Simulation summary

Task: estimate the HSE06+D3 result for TlGaO2(OH)2 in No. 14.
Answer: calculated smallest valence-to-conduction band separation at the same k-point 2.77 eV, calculated Eg^SOC 2.77 eV, ρ_calc 7.37 g/cm^3 and energy above the convex hull of competing phases 30 meV atom⁻¹

Task: estimate the r2SCAN+rVV10 result for hexagonal lanthana(0001) surface.
Answer: ionization potential 5.73 eV

Q: What does GGA-PBEsol give for barium niobium oxide (Ba2Nb2O7) in No. 36?
A: The ΔEf is -2.99 eV per atom.

Task: estimate the r²SCAN result for hexagonal Laves phase MgIr2.
Answer: ρ_calc 14.00 g/cm^3, energy above the convex hull of competing phases 16 meV atom⁻¹, cohesive energy 5.64 eV per atom and DOS(EF) 0.73 per eV per atom

Task: estimate the r²SCAN result for strontium bismuth aluminum oxide (Sr3Bi2Al2O3) in No. 155.
Answer: volume per atom 24.6 Å3/atom

Q: What does HSE06 give for magnesium nickel scandium oxide (Mg10Ni5Sc4O21) in No. 12?
A: The calculated bandgap energy is 5.06 eV.

Q: What does r2SCAN+rVV10 give for the (110) surface of MoIn26P27 in F-43m?
A: The γ_surf is 0.83 J m⁻².

Q: What does PET-OMat corrected by r2SCAN, by classical dynamics give for Sr2Cu2CoO2S2 in I4/mmm (remark: an upper limit)?
A: The base-10 logarithm of the tracer self-diffusion coefficient of copper at 600 K with no defects introduced (value or upper bound) is -8.05 log₁₀ of cm²/s and the log₁₀ Cu-ion conductivity (or upper bound) of the defect-free crystal at 600 K from MD with a DFT-corrected potential is -2.69 S/cm.

Q: What does r2SCAN+rVV10 give for TaTe2 in P-62c?
A: The ΔEf is -0.39 eV per atom.

Q: What does r²SCAN give for a (011) slab of MgCuGa2 intermetallic in No. 62 (remark: perhaps lowered by a distortion)?
A: The γ_surf is 0.84 J m⁻².

Q: What does r²SCAN give for magnesium zinc ruthenium oxide (Mg31Zn8RuO40) in No. 123?
A: The volume per atom is 9.4 Å3/atom.

Task: estimate the r²SCAN result for potassium lanthanum indium nitride (KLa4In2N3) in No. 11 (remark: the magnetic order is undecided).
Answer: magnetic moment 0.00 μB per atom

Task: estimate the a learned potential, on a structure that the potential relaxed and DFT didn't result for Cu2Si5O11 in P2221.
Answer: V_MLIP (MLIP-relaxed geometry, not DFT-relaxed) 15.41 Å3/atom, formation energy from a machine-learning potential on its own relaxed structure without DFT relaxation -2.718 eV per atom and machine-learned force field energy above the hull of competing phases (MLFF-optimised geometry, not optimised by DFT) 31 meV atom⁻¹

Task: estimate the r2SCAN+rVV10 result for cesium scandium telluride (CsScTe2) in No. 164.
Answer: magnetic moment 0.00 μB per atom

Q: What does r²SCAN give for iron nickel zinc phosphide (Fe3Ni9Zn2P7) in No. 174?
A: The shear modulus G is 41 GPa and the Young's modulus E is 113 GPa.

Q: What does r²SCAN give for LiP3H2 in No. 33?
A: The energy above the convex hull of competing phases is 26 meV atom⁻¹.

Q: What does HSE06 give for lanthanum aluminum oxide (LaAl3O6) in No. 15?
A: The calculated smallest valence-to-conduction band separation at the same k-point is 5.79 eV, the ρ_calc is 4.01 g/cm^3 and the energy above the convex hull of competing phases is 83 meV atom⁻¹.

Task: estimate the HSE06 result for CsNaSi2 in I41/acd.
Answer: calculated smallest valence-to-conduction band separation at the same k-point 1.64 eV and calculated Eg^SOC 1.47 eV

Q: What does r²SCAN give for RbTa3Mo6Si18N36 in No. 174?
A: The ρ_calc is 4.43 g/cm^3, the energy above the convex hull of competing phases is 12 meV atom⁻¹, the cohesive energy is 6.06 eV per atom and the DOS(EF) is 0.11 per eV per atom.

Task: estimate the HSE06+D3 result for strontium ytterbium chloride (Sr3YbCl8) in No. 221 (no spin).
Answer: calculated smallest valence-to-conduction band separation at the same k-point 3.37 eV and ρ_calc 3.72 g/cm^3

Q: What does r²SCAN give for La12ScPd11AgSn11 in Amm2?
A: The volume per atom is 24.3 Å3/atom.

Q: What does r²SCAN give for dysprosium platinum oxide (Dy2Pt2O7) in No. 227?
A: The volume per atom is 12.0 Å3/atom.

Task: estimate the r²SCAN result for LiScMg7Zn in P4/nmm (remark: the magnetic order is undecided).
Answer: site magnetic moment (max.) 0.35 μB, saturation magnetization 0.04 T, abs(P(EF)) 2 % and energetic preference for ferromagnetism over the lowest-lying alternative ordering 0.0 meV per magnetic atom

Q: What does r²SCAN give for a (311) slab of Hf2MnIr intermetallic in No. 225 (no spin)?
A: The vacuum work function is 3.73 eV.